Crystal & Space group & Method & Remark & Calculated band-gap energy [eV] \\
\hline
tetragonal Pr$_3$Cu$_2$CmO$_8$ & P4mm, tetragonal & r2SCAN & 4f levels left out & 0.00 \\